Formula	Functional	Remark	log10 of the forward rate constant in s⁻¹ at 200 °C	log10 of the forward rate constant in s⁻¹ at 300 °C	log10 of the forward rate constant in s⁻¹ at 400 °C	log10 of the reverse rate constant in s⁻¹ at 300 °C, per site at unit coverages
reaction Mo((CH3)3CN)2* → Mo(CH3C(CH2)(CH3)N)((CH3)3CN)* + H* on Mo(110)	harmonic transition-state theory on RPBE//rev-vdW-DF2	a ligand is bound by another atom than usual	5.6	6.8	7.6	1.6
CH2OH* → CH2* + OH* on Ru(10-15)	harmonic transition-state theory on RPBE//rev-vdW-DF2	-	8.9	9.8	10.4	0.1